Task: estimate the r2SCAN result for Sc3Ni2PdSn3 (space group P-62m).
Answer: resistivity times mean free path along worst axis 164 ×10⁻¹⁶ Ω m²

Task: estimate the r2SCAN+rVV10 shifted to the HSE06 gap result for Bi2Ba2S5 (space group #12).
Answer: refractive index at 589 nm (at 49° from a) 3.10, refractive index at 589 nm (at 14° from c) 3.85 and refractive index at 589 nm (along b) 4.05

Q: What does r2SCAN+rVV10 give for Na2AgSbCl6 (space group R3)?
A: The hole mass (in the ab plane) is 1.1 m_e and the hole mass (along c) is 0.93 m_e.

Task: estimate the r2SCAN result for Ni2EuAs2 (space group #139).
Answer: absorption of a small sphere in water (400 to 700 nm) 25 μm²/μm³ and absorption of a small sphere in water (700 to 1350 nm) 7.0 μm²/μm³

Q: What does r2SCAN+U give for CuCr3(PO4)4 (space group Pm)?
A: The bulk over shear modulus is 1.27, the longitudinal sound speed is 6.65 km/s, the transverse sound speed is 4.12 km/s, the mean sound speed is 4.55 km/s, the Debye temperature is 615 K and the minimum lattice thermal conductivity is 1.7 W/(m K).

Task: estimate the r2SCAN+SOC result for BeNaKBr4 (space group #11).
Answer: valence spin splitting 0.00 meV, valence spin splitting coefficient α 0.00 eV Å, conduction spin splitting 0.00 meV and conduction spin splitting coefficient α 0.00 eV Å

Task: estimate the r2SCAN result for Ag5CuMg2 (space group #55).
Answer: plasma frequency 8.19 eV, rms Fermi velocity 12.4 ×10⁵ m/s, resistivity times mean free path 9.38 ×10⁻¹⁶ Ω m², lowest plasma frequency 8.12 eV, highest plasma frequency 8.29 eV and resistivity times mean free path along best axis 9.16 ×10⁻¹⁶ Ω m²

Q: What does r2SCAN+rVV10 give for VTa4Te4 (space group #55)?
A: The volume is 26.8 Å³/atom.

Task: estimate the r2SCAN result for In2AuPd5 (space group #55).
Answer: energy of formation -0.48 eV/atom

Q: What does r2SCAN+rVV10 give for Au4BrCl3 (space group #35)?
A: The electron mass (along b) is 0.90 m_e, the electron mass (along a) is 0.90 m_e and the electron mass (along c) is 1.6 m_e.

Q: What does r2SCAN+U give for VAlO3 (space group #62)?
A: The site moments (V) is 1.59 μB.

Q: What does r2SCAN give for Ru6NiNb5 (space group #71)?
A: The states at the Fermi level is 0.68 per eV per atom.

Task: estimate the r2SCAN result for Ga2Ba3GeSi (space group #44).
Answer: nearest neighbours (Ga–Ga) 2.48 Å, nearest neighbours (Ga–Si) 2.54 Å, nearest neighbours (Ga–Ge) 2.58 Å, nearest neighbours (Ba–Ga) 3.47 Å and nearest neighbours (Ba–Ge) 3.47 Å

Q: What does r2SCAN give for NiPd3Ga (space group C2/m)?
A: The resistivity times mean free path along worst axis is 14.6 ×10⁻¹⁶ Ω m² and the spin polarisation of current is 44 %.

Task: estimate the r2SCAN result for InIr4Sb12 (space group #204).
Answer: mean Bader basin volume (Ir) 22.1 Å³, mean Bader basin volume (In) 25.0 Å³ and mean Bader basin volume (Sb) 24.9 Å³

Q: What does HSE06 give for Zr2TiRh4As4 (space group Pm)?
A: The theoretical band gap is 0.00 eV.